DFT results

Compound  Space group  Case  Method  Remark  Result  measured
trigonal Pb3HfSiS7  P-3  -  r2SCAN+rVV10  -  magnetization M 0.00 μB/atom  -
orthorhombic Nb3TcCo2  Fmm2  -  anisotropic Eliashberg theory in PBEsol  -  T_c (aniso. Eliashberg) 5.8 K  -
monoclinic Rh3Te4  C2/m  element: Te  r2SCAN+rVV10, harmonic  -  lowest Γ-point optical phonon frequency (r2SCAN, negative if imaginary) 72 1/cm; highest Γ-point phonon frequency without LO-TO splitting (r2SCAN) 197 1/cm; softest cell-doubling zone-boundary phonon in r2SCAN (imaginary frequencies given as negative) 43 1/cm; r2SCAN most negative phonon frequency (0 if no imaginary modes) 0 1/cm; upper limit of the r2SCAN phonon spectrum 197 1/cm; average phonon frequency ⟨ω⟩ calculated with r2SCAN 133 1/cm  -
orthorhombic La3Au  Cmcm  -  r²SCAN  -  crystallographic density D_x 7.92 g cm⁻³; E_compound − E_competing phases 13 meV atom⁻¹; cohesive energy E_c 4.26 eV/atom; N(E_F) 1.06 per eV per atom  -
orthorhombic Pt5Zn3  Cmmm  -  r²SCAN  -  crystallographic density D_x 16.75 g cm⁻³; E_compound − E_competing phases 1 meV atom⁻¹; cohesive energy E_c 4.60 eV/atom; N(E_F) 0.52 per eV per atom  -
skutterudite iridium triphosphide  -  -  PBEsol, Reuss's bound at 300 K  -  PBEsol Reuss bulk modulus K_R at 300 K 181.2 GPa  -
cubic Co2BeAl  Fm-3m  -  PBEsol  -  magnetization M 0.00 μB/atom  -
12R-lead(II) iodide  R-3m  -  rev-vdW-DF2  -  crystallographic density D_x 5.99 g cm⁻³; E_compound − E_competing phases -398 meV atom⁻¹  PbI2 (hexagonal, P-3m1): density = 6160 kg/m³ (298 K)
orthorhombic La3Po4  Cmmm  -  PBEsol, at 300 K with vibrations  -  atomic volume at 300 K with phonon contributions (PBEsol) 39.41 Å^3/atom  -
tetragonal Ba2GaAs2I  P-4m2  -  r²SCAN  -  crystallographic density D_x 5.06 g cm⁻³; E_compound − E_competing phases 106 meV atom⁻¹; cohesive energy E_c 3.54 eV/atom  -
behierite (tantalum borate)  -  -  HSE06  -  calculated direct gap E_g^dir 5.29 eV  -
orthorhombic Li2CdSiS4  Pmn21  -  r2SCAN+rVV10  -  volume 20.3 Å^3/atom  -
tetragonal Cu3In3Se4Br4  P-4  -  r2SCAN+rVV10  -  crystallographic density D_x 5.21 g cm⁻³; E_compound − E_competing phases 35 meV atom⁻¹; cohesive energy E_c 3.27 eV/atom  -
Zr2WO6F2  Cmm2  -  r2SCAN+rVV10  -  formation energy -3.29 eV/atom  -
orthorhombic NaSnTeI  Pmm2  -  r2SCAN+rVV10  -  crystallographic density D_x 5.05 g cm⁻³; E_compound − E_competing phases 17 meV atom⁻¹; cohesive energy E_c 3.00 eV/atom  -
cubic indium(I) bromide  Fm-3m  -  optB86b-vdW  -  crystallographic density D_x 4.55 g cm⁻³; E_compound − E_competing phases 42 meV atom⁻¹  InBr (Cmcm): density = 4.98 g/cm³
tetragonal Cs2InNbS4  I-42m  -  r2SCAN+rVV10  -  magnetization M 0.00 μB/atom  -
LiInSn4  P4/mmm  -  r2SCAN, from the optical spectrum  -  plasma frequency of the Drude term 6.28 eV  -
LiBaBi  P-6m2  -  r2SCAN+rVV10  -  conduction-band effective mass 0.20 mₑ  -
scheelite-type sodium lanthanum tungstate  I-4  -  HSE06  -  calculated direct gap E_g^dir 5.77 eV  NaLaW2O8 (I41/a): optical gap = 4.07 eV (powder, UV absorption spectroscopy)
Mg2BeP2  P3m1  -  r2SCAN with independent particles and HSE06's gap, where absorption reaches 1 per μm  by direct transitions alone, 1.40 eV above the indirect gap  photon energy at which the absorption coefficient reaches 1 μm⁻¹ 2.83 eV  -
Ba2PbSb2  Immm  -  r2SCAN+rVV10  -  volume 36.6 Å^3/atom  -
PdOsSb2Se2  P21  -  PBEsol  -  magnetization M 0.00 μB/atom  -
orthorhombic SeOCl2  Pmn21  -  r²SCAN  -  formation energy -0.54 eV/atom  -